First-principles data

crystal	symmetry	system	method	remark	largest host-atom relaxation distance [Å]
In6NP5	P3m1	neutral O at an interstitial site (O_i), 36-atom cell	DFT-r2SCAN	-	0.634
AlCuNi	I4mm	neutral N at an interstitial site (N_i), 27-atom cell	DFT-r2SCAN	-	0.466
Ag2TcI6	R-3	neutral Li interstitial, 36-atom cell	r2SCAN+rVV10	-	0.240
Ta2Pd	P4/nmm	neutral B interstitial, 24-atom cell	DFT-r2SCAN	-	0.222
Al2Ga5InN8	P-42m	neutral In interstitial (In_i), 32-atom cell	DFT-r2SCAN	doubtful: a label or description may not fit the structure that was computed	1.827
Na2K2SSe	P4mm	neutral Se-on-S antisite (SeS), 48-atom cell	DFT-HSE06	-	0.095
TaLuO4	P2_1/c	neutral Ta interstitial (Ta_i), 48-atom cell	DFT-HSE06	-	0.513
Rh2CaO6	P-31m	neutral Rh interstitial (Rh_i), 27-atom cell	DFT-r2SCAN	-	0.203
Al4Ni5Zr	P4/mmm	neutral Zr vacancy (VZr), 40-atom cell	DFT-r2SCAN	-	0.062
La5PSe4	I4/mmm	neutral Se interstitial (Se_i), 30-atom cell	DFT-r2SCAN	-	2.713
Pt8SrBaB2	P6/mmm	neutral Ba interstitial (Ba_i), 36-atom cell	DFT-r2SCAN	doubtful: a label or description may not fit the structure that was computed	1.347
Ga7As2Sb5	Cm	neutral Sb vacancy (VSb) (site 1 of 5), 42-atom cell	DFT-r2SCAN	-	2.958
Cd2Li2PSb	R3m	neutral Cd interstitial (Cd_i), 24-atom cell	DFT-r2SCAN	-	0.196
ZnRa2TeO6	Fm-3m	neutral Li at an interstitial site (Li_i), 30-atom cell	DFT-r2SCAN	-	0.317
Au13Pt2	P-1	neutral O at an interstitial site (O_i), 30-atom cell	DFT-r2SCAN	-	0.432
Ge2STe	Cc	neutral Li at an interstitial site (Li_i), 32-atom cell	DFT-PBEsol	-	0.443
Na5H4F	R-3m	neutral Li at an interstitial site (Li_i), 40-atom cell	DFT-r2SCAN	-	0.523
fluorite PuO2	-	neutral O interstitial (O_i), 24-atom cell	DFT-PBEsol	-	0.112
PtAu2	P-3m1	neutral O interstitial, 27-atom cell	DFT-PBEsol	-	0.280
FeAs2O	Pmc2_1	neutral O interstitial (O_i), 32-atom cell	r2SCAN+rVV10	-	1.303
Al2In2NAs3	Amm2	neutral As-on-N antisite (AsN), 32-atom cell	DFT-r2SCAN	-	0.512
CdZn6S7	C2	neutral Cu interstitial, 28-atom cell	DFT-r2SCAN	-	0.111
La2NiZnO6	C2/m	neutral H interstitial, 40-atom cell	DFT-r2SCAN	-	0.470
In7Ir3	Im-3m	neutral In interstitial (In_i), 40-atom cell	DFT-r2SCAN	-	0.274
TiZrGe2O8	P2	neutral O vacancy (VO) (next to 1 Ge and 1 Ti), 24-atom cell	DFT-r2SCAN	-	0.281
Bi6Ca4O13	Amm2	neutral Li at an interstitial site (Li_i), 46-atom cell	DFT-r2SCAN	-	0.409
Zn11NiHf	P-1	neutral C at an interstitial site (C_i), 26-atom cell	DFT-r2SCAN	-	0.264
TaCsP2O8	C2/m	neutral P interstitial (P_i), 48-atom cell	DFT-r2SCAN	-	1.742
PdCs3H5	P4/mbm	neutral Cu at an interstitial site (Cu_i), 36-atom cell	DFT-r2SCAN	-	2.447
Bi	P63/mmc	neutral Bi interstitial, 32-atom cell	DFT-r2SCAN	-	0.456
TeBr4	P-1	neutral Te interstitial (Te_i), 30-atom cell	rVV10	-	1.071
Al3In3P4Sb2	P1	neutral O at an interstitial site (O_i), 24-atom cell	DFT-r2SCAN	-	0.519